DFT results

CuFeO(AsO4) in C2/c, element: Fe; r2SCAN+U+V; average linear-response Hubbard U (r2SCAN): 5.45 eV; average metal–ligand intersite Hubbard V from linear response (r2SCAN): 1.04 eV
Li3Sb in Fm-3m; r2SCAN+rVV10; magnetic moment: 0.00 Bohr magnetons per atom
AgI in P63cm; r2SCAN+rVV10; density: 5.95 g cm⁻³; atomization energy per atom: 2.55 eV atom⁻¹ [expt.: AgI (phase not stated): density = 5.71 g/cm³ (298 K), cohesive energy = 108.5 kcal/mol, or 2.353 eV per atom (298 K)]
SrAuF in P4/nmm; PBE0; theoretical lowest direct bandgap: 1.44 eV; density: 7.94 g cm⁻³; energy above the lowest-energy combination of other phases: 103 meV atom⁻¹
KCa2CuO2Cl3 in Amm2; DFT (r2SCAN); largest atomic magnetic moment: 0.51 μ_B; saturation magnetization: 0.00 T; energy gain of the FM state over the most stable alternative spin configuration: -91 meV per magnetic atom
MnAsO4 in P21/c; DFT (r2SCAN); volume per atom: 9.8 Å³/atom
Pt2HfIn in P63/mmc; DFT (r2SCAN); density: 15.09 g cm⁻³; energy above the lowest-energy combination of other phases: 131 meV atom⁻¹; atomization energy per atom: 5.87 eV atom⁻¹; DOS(EF): 0.18 per eV per atom
Fe2O3 in C2/m; r2SCAN+U; density: 4.82 g cm⁻³; energy above the lowest-energy combination of other phases: 62 meV atom⁻¹ [expt.: Fe2O3 (haematite (α), R-3c): density = 5.3 g/cm³]